Calculated properties

* extra O atom at an interstitial site near the amorphous ZrO₂/amorphous Al₂O₃ interface, 2.6 Å into the amorphous Al2O3 from interface 2, bonded to 2 Al + 1 O at charge +2, bonded to 3 Al at charge -2, Fermi level at the VBM of amorphous ZrO2, against O2 molecules: HISS (remark: one site in one model; the defect moves or rebonds away from this site; not converged with the cell's size; its depth differs with its charge; not checked against measurements) formation energy (charge -2) 6.05 eV
* RhCl adsorbed on Si-terminated MnP-type RhSi(011) (axes b < a < c) precovered with 3.8 Cl per nm², 1.58 nm² cell: rev-vdW-DF2 (remark: this method missed its lab check on clean surfaces) formation energy (against Rh(s), HCl(g) and H2(g)) -0.72 eV
* CH₂CHCHN(CH₂)CH₂ adsorbed on Si-terminated NiSi₂(111) precovered with 7.8 O per nm², 1.15 nm² cell: r²SCAN+rVV10//rev-vdW-DF2 (remark: the same calculation in rev-vdW-DF2 missed its lab check on clean surfaces; the surface itself rearranges; the layer rearranges into a lower form than its reference; an adsorbed state may be short-lived; the search may have missed a lower arrangement of the layer; may include a further rebuilding of the surface) formation energy (against CH4(g), NH3(g) and H2(g)) 5.52 eV, change in adsorption energy from the clean surface (positive if weaker) 0.05 eV
* SiHCl₂ adsorbed on Si-terminated TaSi₂(10-12) precovered with 7.9 Br per nm², 1.53 nm² cell: optB88-vdW//rev-vdW-DF2 (remark: the same calculation in rev-vdW-DF2 missed its lab check on clean surfaces; the surface itself rearranges; the layer rearranges into a higher form than its reference, and a lower one may exist; the layer has a lower arrangement that the search missed; may include a further rebuilding of the surface) formation energy (against HCl(g), SiH4(g) and H2(g)) -1.31 eV
* F-doped amorphous In-Ga-O (one F_O, In:Ga = 1:5), mean over sites, Fermi level at the conduction band minimum, against ½F2 and ½O2: r2SCAN (remark: a learned potential made the glass; not checked against measurements) formation energy (charge +1) -0.45 eV
* AlH(CH₃)* on Al-terminated RuAl(100) at a preadsorbed Cp coverage of 3.1 nm⁻², 1.61 nm² cell: RPBE//rev-vdW-DF2 (remark: the same calculation in rev-vdW-DF2 missed its lab check on clean surfaces) formation energy (against Al(s) and CH4(g)) 0.93 eV
* NH2NH adsorbed on Rh(111) precovered with 1.3 hfac per nm², 1.57 nm² cell, hfac: hexafluoroacetylacetonate: optB88-vdW//rev-vdW-DF2 (remark: the same calculation in rev-vdW-DF2 missed its lab check on clean surfaces) formation energy (against NH3(g) and H2(g)) 0.11 eV
* Al(N(CH3)2)(acac) adsorbed on Al/Cu-terminated η2-CuAl(001) (axes b < c < a), acac: acetylacetonate: optB88-vdW//rev-vdW-DF2 (remark: the same calculation in rev-vdW-DF2 missed its lab check) formation energy (against Al(s), CH4(g), H2O(g), NH3(g) and H2(g)) 2.23 eV
* SiH₂I adsorbed on Si-terminated CoSi₂(111) precovered with 9.0 Cl per nm², 1.12 nm² cell: RPBE//rev-vdW-DF2 (remark: the same calculation in rev-vdW-DF2 missed its lab check on clean surfaces; the surface itself rearranges; the layer rearranges into a higher form than its reference, and a lower one may exist; may include a further rebuilding of the surface) formation energy (against SiH4(g), HI(g) and H2(g)) 1.57 eV, change in adsorption energy from the clean surface (positive if weaker) 2.66 eV
* AlCpCl adsorbed on Al-terminated D023-ZrAl3(110): RPBE//rev-vdW-DF2 (remark: the same calculation in rev-vdW-DF2 missed its lab check) formation energy (against Al(s), CH4(g), HCl(g) and H2(g)) 4.74 eV
* interstitial O at the interface between SiO₂ and Si₀.₅Ge₀.₅(001) strained to the Si lattice, 7.0 Å into the Si0.5Ge0.5 from interface 2, bonded to 2 Si at charge 0, Fermi level at the VBM of Si0.5Ge0.5, against O2 molecules: r2SCAN (remark: one site in one model; not converged with the cell's size; not checked against measurements) formation energy (charge 0) -3.06 eV
* BHF adsorbed on Ir(100): RPBE//rev-vdW-DF2 (remark: the same calculation in rev-vdW-DF2 missed its lab check; some starts fell apart, so it may be short-lived) formation energy (against BH3(g), HF(g) and H2(g)) -2.05 eV
* an O vacancy near the interface of amorphous Al2O3 on ZnO(11-20), 2.1 Å into the amorphous Al2O3 from interface 1, at a site bonded to 3 Al, Fermi level at the VBM of ZnO, against O2 molecules: HISS (remark: one site in one model; a charge may be bound only by the small cell; not checked against measurements) formation energy (charge +1) 2.88 eV
* CH₂OH adsorbed on Mo(110) with a precoverage of 1.7 C₆H₆ nm⁻², 1.75 nm² cell: rev-vdW-DF2 (remark: this method missed its lab check on clean surfaces) formation energy (against CH4(g), H2O(g) and H2(g)) 0.55 eV
* Al(N(CH3)2)Cl adsorbed on Al/Cu-terminated θ-CuAl2(101): rev-vdW-DF2 (remark: this method missed its lab check) formation energy (against Al(s), CH4(g), NH3(g), HCl(g) and H2(g)) -0.96 eV
* one H sitting in an O vacancy of amorphous Sn-Zn oxide having Sn:Zn = 2:1, mean over sites, Fermi level at the conduction band minimum, against ½O2 and ½H2: DD-PBE0 (remark: a learned potential made the glass; not checked against measurements) formation energy (charge +1) 3.05 eV
* Mo(C₆H₆)/Mo₃Si(110) (Si-terminated, Si precoverage 17.7 nm⁻²), 1.35 nm² cell: rev-vdW-DF2 (remark: this method missed its lab check on clean surfaces; the search may have missed a lower arrangement of the layer) formation energy (against Mo(s), CH4(g) and H2(g)) 5.19 eV, change in adsorption energy from the clean surface (positive if weaker) -0.01 eV
* near-interfacial arsenic vacancy in the Al₂O₃/In₀.₅Ga₀.₅As(110) system, 0.6 Å into the In0.5Ga0.5As from interface 1, the upper (110) face of In0.5Ga0.5As against Al2O3, at a site bonded to 1 Al + 2 Ga + 1 In, Fermi level at the VBM of In0.5Ga0.5As, against grey As: HSE06 (remark: one site in one model; includes a wider rearrangement of the stack; not converged with the cell's size; not checked against measurements) formation energy (charge -1) 1.19 eV
* N vacancy near the SiO₂/Al₀.₂₅Ga₀.₇₅N interface, polar faces of Al₀.₂₅Ga₀.₇₅N, 3.2 Å into the Al0.25Ga0.75N from interface 2, the N face, (000-1), of Al0.25Ga0.75N against SiO2, at a site bonded to 2 Al + 2 Ga, Fermi level at the VBM of Al0.25Ga0.75N, against N2 molecules: HISS (remark: one site in one model; not checked against measurements) formation energy (charge -1) 9.13 eV
* CH₂CCHCC on Al-terminated NiAl(100): optB88-vdW//rev-vdW-DF2 (remark: the same calculation in rev-vdW-DF2 missed its lab check) formation energy (against CH4(g) and H2(g)) 5.63 eV
* CH2 adsorbed on Al-terminated Ni2Al3(10-11): optB88-vdW//rev-vdW-DF2 (remark: the same calculation in rev-vdW-DF2 missed its lab check) formation energy (against CH4(g) and H2(g)) 0.16 eV
* adsorbed H atom on Al/Ir-terminated IrAl(110) in the presence of preadsorbed Ir (15.6 atoms nm⁻²), 1.02 nm² cell: r²SCAN+rVV10//rev-vdW-DF2 (remark: the same calculation in rev-vdW-DF2 missed its lab check on clean surfaces) formation energy (against H2(g)) -0.78 eV, change in adsorption energy from the clean surface (positive if weaker) -0.05 eV
* a Si vacancy near the interface of Si2N2O on Si(001), 3.5 Å into the Si from interface 2, at a site bonded to 4 Si, Fermi level at the VBM of Si, against Si: r2SCAN (remark: one site in one model; includes a wider rearrangement of the stack; its rebonding leaves an atom further out short of a bond; not checked against measurements) formation energy (charge +2) 2.84 eV, formation energy (charge +1) 2.24 eV
* hydrogen at an interstitial site near the junction of orthorhombic-phase HfO₂(100) and amorphous SiO₂, 1.5 Å into the amorphous SiO2 from interface 2, bonded to 1 O at charge +1, bonded to 1 Hf + 1 Si at charge -1, Fermi level at the VBM of orthorhombic HfO2, against H2 molecules: HISS (remark: one site in one model; its depth differs with its charge; not checked against measurements) formation energy (charge -1) 5.32 eV
* O vacancy near the interface of HfO₂/SiO₂ on Si(001), 1.8 Å into the amorphous HfO2 from interface 3, the second interface of SiO2 with HfO2, at a site bonded to 3 Hf, Fermi level at the VBM of Si, against O2 molecules: HISS (remark: one site in one model; a lower structure may be missing; not checked against measurements) formation energy (charge +2) 4.60 eV
* O interstitial in amorphous In-Ga-Zn-O (In:Ga:Zn = 2:1:2), at a site where it rests at charge 0 as a peroxide ion, with O bonded to Zn at 1.94 Å, Zn at 1.95 Å, and O bonded to Ga at 1.90 Å, Zn at 2.10 Å, Fermi level at the conduction band minimum, against ½O2: HISS (remark: a learned potential made the glass; not checked against measurements, and a related check on crystals missed; a single hole may be bound too weakly; one site in one model; includes a lasting rearrangement of the glass; a lower form of another sort isn't counted) formation energy (charge -1) 0.07 eV
* interstitial hydrogen near the interface between HfO₂ and Ge(001), 0.2 Å into the Ge from interface 1, the upper (001) face of Ge against HfO2, bonded to 1 O at charge +1, bonded to 1 O at charge -1, Fermi level at the VBM of Ge, against H2 molecules: HISS (remark: one site in one model; its rebonding leaves an atom further out short of a bond; not checked against measurements) formation energy (charge 0) 1.14 eV
* an O vacancy near the interface of amorphous La2O3 on amorphous HfO2, 0.5 Å into the amorphous HfO2 from interface 1, at a site bonded to 2 Hf + 2 La, Fermi level at the VBM of amorphous La2O3, against O2 molecules: HISS (remark: one site in one model; a lower structure may be missing; not checked against measurements) formation energy (charge +2) -1.66 eV
* SiH₃SiHSiH₃ on the Co/Si-terminated (100) surface of CoSi at an initial CO coverage of 3.4 nm⁻², 1.17 nm² cell: r²SCAN+rVV10//rev-vdW-DF2 (remark: the same calculation in rev-vdW-DF2 missed its lab check on clean surfaces; an adsorbate has partly split; the slab's lower magnetic state isn't used) formation energy (against SiH4(g) and H2(g)) -3.48 eV, change in adsorption energy from the clean surface (positive if weaker) 0.47 eV
* interstitial O in amorphous InGaZnO4, at a site where it rests at charge 0 as a peroxide ion, with O bonded to Ga at 1.88 Å, Zn at 2.07 Å, and O bonded to Zn at 2.00 Å, Zn at 2.22 Å, Fermi level at the conduction band minimum, against ½O2: HSE06 (remark: a learned potential made the glass; not checked against measurements, and a related check on crystals missed; one site in one model; includes a lasting rearrangement of the glass) formation energy (charge -2) -1.17 eV
* hydrogen adatom on Si-terminated PtSi(011) (lattice axes b < a < c) bearing 6.3 preadsorbed I atoms per square nanometre, 1.58 nm² cell: rev-vdW-DF2 (remark: this method missed its lab check on clean surfaces; the surface itself rearranges) formation energy (against H2(g)) 0.06 eV, change in adsorption energy from the clean surface (positive if weaker) 0.70 eV
* SiCl₂I adsorbed on the (010) surface of NiSi with mixed Ni/Si termination (lattice parameters b < a < c): r²SCAN+rVV10//rev-vdW-DF2 (remark: the same calculation in rev-vdW-DF2 missed its lab check) formation energy (against HCl(g), SiH4(g), HI(g) and H2(g)) -3.86 eV